Computed values

According to DD-RSH-CAM, Fᵢ in triclinic Ge₄Se₃S (space group #2) (an ordered alloy) has a closest fluorine–germanium distance, charge state +1 of 1.72 Å and a closest fluorine–germanium distance, charge state -1 of 2.17 Å.

According to PBEsol + Boltzmann transport with a constant mean free path, BaCuBi (space group P63/mmc) (r2SCAN structure) (remark: the same calculation in r2SCAN missed its lab check; without dispersion, so weakly bound layers or chains may lie too far apart; its Fermi surface is small, so slight doping could change this greatly; it has a gap, or nearly one, in some functional, so may be no metal; so anisotropic that a polycrystal's value can lie far from the mean) has an ordinary low-field Hall coefficient RH for B ∥ a at 295 K (negative for electrons) of -103 ×10⁻¹⁰ m³/C, an ordinary weak-field Hall coefficient at 295 K with the field along the c axis (negative for electron-like carriers) of 19.5 ×10⁻¹⁰ m³/C and a 295 K ordinary Hall coeff. (low field, avg. over directions, − for electrons, + for holes) of -62.0 ×10⁻¹⁰ m³/C.

At the optB88-vdW//rev-vdW-DF2 level, the reaction HI* + O* → OH* + I* on Cu(111) (remark: the same calculation in rev-vdW-DF2 missed its lab check; probably too high; no saddle, as the path falls straight to the products; the top lies below the separated reactants or products) shows an activation energy along the proposed path, from separately adsorbed reactants of -0.16 eV.

According to one-shot HSE06 on r2SCAN+rVV10 orbitals and geometries, a free-standing (001) film of 4 cation layers cut from polar orthorhombic (Pca21) HfO2 (polar axis c, bare, faces named by its polarization as cut) (remark: not checked against measurements; the film left that phase as it relaxed, and what it became depends on the search) has a surface excess energy per unit area relative to the parent crystal, averaged over both sides of 1.437 J m⁻² and a relative energy ΔE referenced to monoclinic P21/c bulk of 659.3 meV per cation.